* Sc6CN2S3 [C2/m]: r2SCAN (ρλ)_max (worst transport axis) 26.3 ×10⁻¹⁶ Ω m²
* MgIn [I4_1/amd]: r2SCAN (ρλ)_max (worst transport axis) 9.86 ×10⁻¹⁶ Ω m²
* BaRhIrGa2 [P4/nmm]: r2SCAN (ρλ)_max (worst transport axis) 38.5 ×10⁻¹⁶ Ω m²
* YTi6Ge4 [R-3m]: r2SCAN (ρλ)_max (worst transport axis) 38.5 ×10⁻¹⁶ Ω m², charge-current spin polarization P_j -22 %